Computed values

## InGaZnO4 (space group #10), complex formed by a Li substitutional on Zn and F in an interstitial position, Ga and Zn ordered in rows, charge -1, spin 1/2, about C1 symmetry, nucleus: Li with 1 F at 1.80 Å and 3 O at 1.96 to 2.00 Å, part of the defect, 2.68 Å from the atom with the most spin
hybrid DFT (HSE06) results
⁷Li isotropic hyperfine coupling constant: -0.80 MHz
dipolar HFCC A_dip of ⁷Li (A∥ = A_iso + 2A_dip): 1.23 MHz
⁷Li quadrupole coupling constant (QCC): -0.20 MHz
EFG asymmetry parameter η: 0.39
Voronoi spin population of the atom: -0.001 electrons